r²SCAN run on Cs2ZnI3Cl in Immm, No. 71 finished: lowest q = 0 optical phonon frequency ν_opt (minus sign if imaginary) = -122.2 cm^-1, average ε∞ = 3.507, directionally averaged long-wavelength refractive index = 1.873
r²SCAN run on GaSnO3 in P-31m, No. 162 finished: lowest q = 0 optical phonon frequency ν_opt (minus sign if imaginary) = 113.3 cm^-1, average κL at 300 K = 30.46 W/(m·K), κ_lat ⊥ c at 300 K = 37.12 W/(m·K), isotopically pure lattice thermal conductivity κ_pure at 300 K, averaged over x, y and z = 31.38 W/(m·K)